According to HSE06 (partly with r²SCAN force constants) + T-matrix and Boltzmann transport, oxygen at an interstitial site in AlAs (-2 charge state, excluding phonon scattering by free carriers) (remark: the same calculation in r2SCAN missed its lab check on dopants that give free carriers; the defect's scattering is probably a little low) has a critical defect concentration for a 10% drop in κ_L at 300 K of 2.8e+18 per cm³ and a critical defect concentration for a 50% drop in κ_L at 300 K of 3.8e+19 per cm³. According to transition-state theory on HSE06-D3(BJ)//r²SCAN+rVV10, the reaction H* + H* → H2(g) (recombinative desorption) at the two atoms of one dimer (Ge-H and Ge-H) on otherwise clean silicon (001)-(2×1) surface whose top atomic layer is germanium (cell cross-section 2.36 nm² parallel to the surface) (remark: r2SCAN+rVV10 missed its lab check on barriers; a higher saddle may lie on the way; other bonds change too; the surface rearranged as it relaxed) has a base-10 logarithm of the barrier-crossing rate constant in s⁻¹ at 400 °C of -0.9, a base-10 logarithm of the barrier-crossing rate constant in s⁻¹ at 600 °C of 2.4, a base-10 logarithm of the barrier-crossing rate constant in s⁻¹ at 800 °C of 4.5 and a base-10 logarithm of the barrier-crossing rate constant in s⁻¹ at 1000 °C of 6.0. At the HSE06 ΔSCF on r²SCAN geometries level, silicon at the indium position complexed with an oxygen monovacancy in c-In2O3 (charge +3, on the In site with 6 O at 2.13 to 2.23 Å, atom: In with 5 O at 2.10 to 2.25 Å, 2.3 Å from the defect) (remark: such values missed their lab check, which had only other elements) shows an In 3d binding energy shift with respect to the corresponding site in the pristine bulk of 1.63 eV and an In 3d binding energy minus its site-averaged value in the defect-free lattice of 1.59 eV. According to RPBE, an aluminum monovacancy in AlCu3 (space group Pmmn) (with b the longer of the a and b axes) (remark: the same calculation in r2SCAN missed its lab check on diffusion in compounds; its lowest form is Cu vacancy plus Cu on Al's site) has a diffusion barrier along [010] with the lowest metastable state along the pathway as the energy zero of 0.91 eV, a saddle-point energy relative to the unreconstructed defect, along b of 0.83 eV, a migration barrier along c of 3.72 eV, an E_a of diffusion along [001], formation energy included, stoichiometric material at 300 °C of 4.91 eV and a migration barrier along the c axis relative to the lowest metastable state on the path of 3.62 eV.